Simulation summary

Pd5NiGe3 (space group Amm2), -2.4% biaxial strain in the (001) plane by TPSS -> calculated VBM–CBM gap 0.00 eV
Al2NP (space group P-6m2) by HSE06 -> calculated VBM–CBM gap 1.18 eV
Re2SSe3 (space group P3m1), on the lattice of W2SSe3 by LDA -> electronic DOS in a window of about ±0.2 eV centered on the Fermi energy 0.819 states/eV per atom
Pb4As (space group I4/mmm) by PET-MAD-S 1.6 (machine-learned potential) -> mean atomic volume 29.6 Å^3/atom